compound  system  method  remark  2D density of Hf(film)···W(electrode) close contacts [per nm²]  smallest interatomic separation between film-side Hf and electrode-side W [Å]  mean interfacial bond length between film Hf and electrode W [Å]
short-circuited W(110)/Pca2_1-Hf0.5Zr0.5O2(001)/W(110) heterostructure  8 cation planes thick, ordered alloy, bcc W strained to fit the film, abrupt single-domain model, polarization counted from cubic fluorite, with 1/6 O removed for each outermost cation at its top interface, polarized toward the top interface, at the interface that the polarization points toward  r2SCAN+rVV10  not checked against measurements  15.1  2.79  3.27